DFT results

Q: What does PBE0-D3(BJ) on r2SCAN+rVV10 geometries give for one NH3 molecule in normal-density amorphous SiO2 generated by bond switching (remark: not checked against measurements; the glass is a bond-switching model; in some cells a lower path may be missing)?
A: The median permeation barrier over 5 cells (highest point on the lowest-barrier path through the glass, relative to the free gas) is 0.42 eV and the median diffusion barrier over 5 cells (highest point on the lowest-barrier path through the glass, relative to the lowest-energy site) is 1.08 eV.